## tetragonal AuAgRh₂Ba₄N₂ (P4/mmm), P4/mmm chemical order, 100% hetero-pairs
PET-OMat-S (machine-learned potential) results
energy relative to the I4/mmm ordering: -0.158 meV atom⁻¹

## Li3UO4 (Pmmm)
HSE06 results
remark: doubtful: it includes the strain energy of another functional's geometry
energy relative to the I4/mmm ordering: 183.1 meV atom⁻¹

## La4Bi3Te (P2/c)
r2SCAN+SOC results
remark: doubtful: it includes the strain energy of another functional's geometry
energy relative to the I4/mmm ordering: 1.271 meV atom⁻¹

## Sc4SbTe3 (Cmmm)
MACE-MPA-0 (machine-learned potential) results
energy relative to the I4/mmm ordering: -4.430 meV atom⁻¹

## monoclinic Ba₄SbTe₂I (P2)
PBEsol+D3(BJ) results
remark: doubtful: it includes the strain energy of another functional's geometry
energy relative to the I4/mmm ordering: -1.337 meV atom⁻¹

## monoclinic Sn₂CdPbSe₄ (P2)
LDA results
remark: doubtful: it includes the strain energy of another functional's geometry
energy relative to the I4/mmm ordering: 2.749 meV atom⁻¹

## orthorhombic BiAgSb₂Te₄ (Cmmm)
PBEsol results
remark: doubtful
energy relative to the I4/mmm ordering: -19.04 meV atom⁻¹

## orthorhombic W₅NbTa₂ (Amm2)
HSE06 results
remark: doubtful: it includes the strain energy of another functional's geometry
energy relative to the I4/mmm ordering: 4.496 meV atom⁻¹

## Zr4PtIn2Ga (P4/mmm)
PET-MAD-S 1.6 (machine-learned potential) results
energy relative to the I4/mmm ordering: -17.68 meV atom⁻¹

## tetragonal Ni₂CuTi₅ (P4₂/mmc)
LDA results
remark: doubtful: it includes the strain energy of another functional's geometry
energy relative to the I4/mmm ordering: -3.939 meV atom⁻¹

## orthorhombic CuAu₂ (Fmmm), I4mm-ordered
RPA@r2SCAN results
energy relative to the I4/mmm ordering: -3.015 meV atom⁻¹

## orthorhombic BiCa₄Te₂Br (Cccm)
HSE06 results
energy relative to the I4/mmm ordering: 18.59 meV atom⁻¹

## In4SiS3 (P2/c)
HSE06 results
remark: doubtful: it includes the strain energy of another functional's geometry
energy relative to the I4/mmm ordering: 4.753 meV atom⁻¹

## Au6InSn (Cmmm)
LDA results
remark: doubtful: it includes the strain energy of another functional's geometry
energy relative to the I4/mmm ordering: 2.784 meV atom⁻¹

## PtRhNiAl3 (P4mm)
PET-OMAD-S (machine-learned potential) results
energy relative to the I4/mmm ordering: 8.661 meV atom⁻¹

## Yb4SiSe3 (Cmmm)
r²SCAN results
remark: doubtful
energy relative to the I4/mmm ordering: -1.384 meV atom⁻¹

## orthorhombic FeAl₂V (Cccm)
r²SCAN results
remark: doubtful: it includes the strain energy of another functional's geometry
energy relative to the I4/mmm ordering: 52.06 meV atom⁻¹

## orthorhombic NiCoSc₆ (Cmmm)
r²SCAN results
remark: doubtful: it includes the strain energy of another functional's geometry
energy relative to the I4/mmm ordering: -50.77 meV atom⁻¹

## orthorhombic SnCdPb₂Te₄ (Cmme)
BEEF-vdW results
remark: doubtful: it includes the strain energy of another functional's geometry
energy relative to the I4/mmm ordering: -7.908 meV atom⁻¹

## orthorhombic Au₂Ni (Cmmm), Cmmm-ordered
r²SCAN results
energy relative to the I4/mmm ordering: 43.45 meV atom⁻¹

## orthorhombic Al₃InAs₄ (Pmmm)
HSE06 results
remark: doubtful: it includes the strain energy of another functional's geometry
energy relative to the I4/mmm ordering: -8.633 meV atom⁻¹

## orthorhombic Pb₂AcNaS₄ (Cmme)
BEEF-vdW results
remark: doubtful: it includes the strain energy of another functional's geometry
energy relative to the I4/mmm ordering: 19.53 meV atom⁻¹

## orthorhombic CuRhTi₆ (Pmmm)
PET-OMat-S (machine-learned potential) results
energy relative to the I4/mmm ordering: 8.955 meV atom⁻¹

## tetragonal AlW₂Nb (P4/mmm), P4/mmm chemical order, 67% hetero-pairs
PET-OMat-S (machine-learned potential) results
energy relative to the I4/mmm ordering: -78.47 meV atom⁻¹